Y-doped wurtzite GaN with Y on 8.33% of cation sites, (0001) film, 0% biaxial strain, one Ga$_{44}$Y$_4$N$_{48}$ SQS | r2SCAN+rVV10 | theoretical density 6.013 g/cc | effective polar phonon frequency perpendicular to c 536 1/cm | effective polar-mode frequency along the c-axis 495 1/cm
aqueous cleavage of the Si-Cl bond of Si(OSiH3)3-Cl (a cluster model of SiO2 with leftover Cl) by acid hydrolysis with H3O⁺, 3 added explicit waters, c(etchant) = 1 mol/L, along the associative path | LC-ωPBE-D3(BJ)/SMD//B3LYP-D4 (remark: this method missed its lab check; the change with temperature is unreliable; probably too high, as the hydronium must stay beside the bond) | log10 of the Eyring rate constant per bond (s⁻¹) at 80 °C and 1 M etchant -1.3 | log10 of the Eyring rate constant per bond (s⁻¹) at 160 °C and 1 M etchant -0.9
gas-phase reaction AlMe3 + H2O → AlMe2(OH) + CH4 | ωB97M(2)//PBE0-D3(BJ) (remark: not checked against measurements) | ΔH(298 K) of reaction -145.6 kJ/mol
zinc-blende GeSi, Cr replacing Si (CrSi), chemically ordered model, uncharged defects at 1E20/cm³, 2 unpaired e⁻ per defect | PBEsol (partly with r2SCAN force constants) + T-matrix and Boltzmann transport (remark: the same calculation in r2SCAN missed its lab check; leaves out scattering by the defect's spin or reorientation; from a small supercell, whose images affect the defect strongly; the real, disordered material conducts heat much less well) | average inverse relaxation time for phonon-defect scattering at 0.5 THz 0.041 ns⁻¹ | average inverse relaxation time for phonon-defect scattering at 1 THz 0.78 ns⁻¹ | average inverse relaxation time for phonon-defect scattering at 1.5 THz 6.1 ns⁻¹ | average inverse relaxation time for phonon-defect scattering at 2 THz 130 ns⁻¹ | average inverse relaxation time for phonon-defect scattering at 3 THz 81 ns⁻¹ | average inverse relaxation time for phonon-defect scattering at 4 THz 73 ns⁻¹
low-density a-InGaZnO$_4$ (ρ = 4.75 g/cm³), O atom (bonded to 2 Ga and 1 Zn; 2.76 Å from the defect) at interstitial H (charge -1; as H on metal; nearest metals In at 1.8 Å, Ga at 3.0 Å, Ga at 3.0 Å, In at 3.0 Å and Zn at 3.1 Å) | LAK on r2SCAN geometries (remark: such values missed their lab check; a learned potential made the glass; usually not the lowest form at this charge) | NQCC C_Q for ¹⁷O 4.96 MHz
TiO$_2$ (anatase), (001) film, -1% epitaxial strain, I41/amd structure | DD-PBE0 on r2SCAN+rVV10 geometries (remark: not checked against measurements) | calculated bandgap energy 3.61 eV
Pt_5 on Si(111) terminated with 1 ML CH$_3$, counted as one CH$_3$ per top Si atom, lowest-energy 3D or upright configuration | r2SCAN+rVV10 | shortest Pt-Pt bond length in the cluster 2.46 Å | minimum distance to surface H atoms 1.77 Å | net Bader charge of the cluster -0.22 e | cluster net spin magnetic moment from Hirshfeld analysis 0.1 μ_B | adhesion energy from a single-point free-cluster reference at the supported geometry (positive if bound) 2.04 eV
single hydrogen atom at an oxygen vacancy site in amorphous In-Ga-Zn oxide, cation ratio In:Ga:Zn = 1:1:4, n-type limit (E$_F$ at the CBM), references ½O$_2$ and ½H$_2$ | r²SCAN (remark: a learned potential made the glass; not checked against measurements) | standard deviation of the defect formation energy across sites (q = +1) 0.33 eV
amorphous In-Ga-Zn oxide (In:Ga:Zn = 5:1:3), O atom (bonded to 3 In and 1 Zn; to 2 In and 1 Zn without the defect; 3.43 Å from the defect) at an O vacancy (charge 0; the missing O was bonded to 4 In; nearest metals In at 1.8 Å, In at 2.2 Å, In at 2.3 Å, In at 2.5 Å and In at 3.7 Å) | r²SCAN (remark: not checked against measurements; a learned potential made the glass; with the core hole its sign may differ) | initial-state contribution to the O 1s binding energy shift from the average over O atoms in the defect-free film -0.10 eV | initial-state contribution to the O 1s binding energy shift, referenced to the same atom with no defect present -0.03 eV
the aqueous oxidation of the Si-Si bond of SiH(GeH3)(SiH3)-SiH3 (a cluster model of SiGe) by H2O2, 3 further explicit waters, etchant at 1 mol/L, multistep oxidation | LC-ωPBE-D3(BJ)/SMD//B3LYP-D4 (remark: this method missed its lab check) | ΔG of the reactant complex vs. separated reactants (25 °C) 27.2 kJ/mol | free energy of TS1 with respect to the isolated reactants at 25 °C (Si–O formation with 2 H transfers) 108.7 kJ/mol | Gibbs free energy of the intermediate (bond intact) relative to the separated reactants at 25 °C 108.4 kJ/mol | G(TS2) − G(separated reactants) for Si–O bond making, Si–Si and O–O bond breaking and H transfer at 25 °C 153.5 kJ/mol | G(product complex) − G(separated reactants) at 25 °C -440.2 kJ/mol
4H-SiC (P6$_3$mc, hexagonal), N–H defect pair ($\mathrm{N_{C}}$–$\mathrm{H_{i}}$), 4H polytype, charge 0, Cs symmetry, local vibrational mode: the 3rd highest of 4 | r²SCAN | Δω$_{harm}$ (H→D at the defect) -338.4 1/cm | harmonic frequency ratio r = ω(H)/ω(D) for deuterium substitution of the defect's hydrogen 1.341
Ga–Te pair (neutral atoms, isolated), lowest electronic state found, relative to the separated-atom limit | scalar-relativistic ωB97M-V (remark: not checked against measurements; the basis may hold a barely bound electron too tightly) | V(r = 0.4 Å) 4623.5 eV
the reaction MoO2Cl* → MoOCl* + O* on Mo/Si-terminated tetragonal MoSi2(110) | RPBE//rev-vdW-DF2 | forward barrier E$_a$,fwd, referenced to the adsorbed reactant 0.38 eV
bare m-HfO$_2$(001) surface, F atom (bonded to Hf of the surface; accepting an H bond from O) of reacted HF (split into F (on Hf) and H (on O)), surface concentration Γ = 0.95 nm⁻² | HSE06 ΔSCF on r2SCAN+rVV10 geometries (remark: its lab check passed, but had no case like this; the surface is metastable, as it has a lower form; other products may be lower) | E$_B$(F 1s) (adsorbate-free surface E$_{vac}$ = 0, calibrated to one experimental line) 690.43 eV
GeAsSe (Pnna, orthorhombic), Sb replacing Se (SbSe) | DD-RSH-CAM (remark: this method missed its lab check) | max. stable charge state q 1 e | minimum stable charge q$_{min}$ -1 e
the aqueous cleavage of the Si-C bond of Si(OH)3-CH=CH2 (a cluster model of a low-k film, as made or after a plasma) by F⁻, 3 further explicit waters, etchant at 1 mol/L, associative path | DLPNO-CCSD(T)/CBS//B3LYP-D4 plus ωB97M-V/SMD solvation (remark: this method missed its lab check; the change with temperature is unreliable) | log10 of the Eyring rate constant per bond (s⁻¹) at 80 °C and 1 M etchant -10.4